rev-vdW-DF2 predicts that Sn at the As position (Sn_As) (9-fold site) in SrRh6As4 [P-6m2] (1/12 substitution) (remark: doubtful: it includes the strain energy of another functional's geometry) has a substitution energy of 0.91 eV.
HSE06 hybrid DFT gives Ga substituting for Al in BaAl [R-3m] (1 in 14) a substitution energy of -0.42 eV.
r2SCAN meta-GGA predicts that Hf substituting for Ti in TiCoPtAl [I-4m2] (1 in 8) has a substitution energy of 0.23 eV.
HSE06 hybrid DFT predicts that Sn substituting for Al in AgCd2AlS4 [I-42m] (1 in 4) (remark: doubtful: it includes the strain energy of another functional's geometry) has a substitution energy of 3.25 eV.
DFT (PBEsol) gives Au at the Pb position (Au_Pb) (site 3 of 5) in Pb5CdSe3Te3 [Pmm2] (1/10 substitution) a substitution energy of 1.32 eV.
SevenNet-0+D3(BJ) (machine-learned potential) gives Se at the O position (Se_O) (3-fold site) in HfNb3O6 [R-3] (1/24 substitution) a substitution energy of 4.08 eV.
HSE06+D3(BJ) predicts that Te at the Se position (Te_Se) (site 6 of 7) in Sn3GeSSe7 [Cm] (1/21 substitution) has a substitution energy of 0.62 eV.
HSE06 hybrid DFT gives Li at the Si position (Li_Si) (site 2 of 3) in β′-Mg9Si5 (1/10 substitution) a substitution energy of 1.15 eV.
HSE06 hybrid DFT predicts that In at the Sn position (In_Sn) in La3SnO3 [C2/m] (1/4 substitution) (remark: doubtful) has a substitution energy of 0.46 eV.
r2SCAN+D3(BJ)-ATM gives Na at the Ga position (Na_Ga) (site 2 of 2) in monoclinic Ga2S3 [Cc] (1/12 substitution) a substitution energy of 0.99 eV.
r2SCAN meta-GGA gives Mn substituting for Sc in rock-salt ScS [Fm-3m] (1 in 16) a substitution energy of 2.13 eV.
r2SCAN meta-GGA gives N at the B position (N_B) in AlB2-type TiB2 (1/16 substitution) a substitution energy of 3.06 eV.
PET-MAD-S 1.6 (machine-learned potential) predicts that Si substituting for Ge in CdZnGeO4 [I212121] (1 in 4) has a substitution energy of -3.53 eV.
SevenNet-0 (machine-learned potential) gives Se at the Cl position (Se_Cl) in Rb2TiCl4Br2 [I4/mmm] (1/16 substitution) a substitution energy of 1.91 eV.
PET-OMAD-S (machine-learned potential) predicts that Zr at the Ti position (Zr_Ti) in HfTiGe4 [C2/m] (1/6 substitution) has a substitution energy of -0.24 eV.
r2SCAN meta-GGA gives Nb at the Ag position (Nb_Ag) (site 2 of 2) in Ag3AsS4 [Pmn21] (1/12 substitution) a substitution energy of -1.81 eV.
optB88-vdW gives B at the C position (B_C) in CN [Pnnm] (1/16 substitution) (remark: doubtful: it includes the strain energy of another functional's geometry) a substitution energy of -2.05 eV.
r2SCAN+rVV10 gives Br substituting for Te in kotulskite (PdTe) [P63/mmc] (1 in 16) (remark: doubtful: it includes the strain energy of another functional's geometry) a substitution energy of 0.01 eV.
HSE06 hybrid DFT gives As at the P position (As_P) (next to 3 Mn and 6 Rh) in MnRhP [P-62m] (1/9 substitution) (remark: doubtful: it includes the strain energy of another functional's geometry) a substitution energy of 0.54 eV.
DFT (PBEsol) gives Sb at the Y position (Sb_Y) in scheelite-type YVO4 [I41/a] (1/4 substitution) a substitution energy of 6.91 eV.
DFT (PBEsol) predicts that Cd substituting for Ga (site 3 of 3) in Ga3AlNAs3 [Pmm2] (1 in 12) has a substitution energy of 0.70 eV.
DFT-LDA predicts that B substituting for Zn in CdHg2ZnTe4 [P-42m] (1 in 4) (remark: doubtful: it includes the strain energy of another functional's geometry) has a substitution energy of 2.70 eV.
DFT (PBEsol) predicts that Mn at the Cu position (Mn_Cu) in stannite-type Cu2ZnSnS4 (1/8 substitution) has a substitution energy of 0.42 eV.
HSE06 hybrid DFT predicts that Te at the Se position (Te_Se) in Pb4S3Se [Pmmm] (1/4 substitution) (remark: doubtful: it includes the strain energy of another functional's geometry) has a substitution energy of 0.62 eV.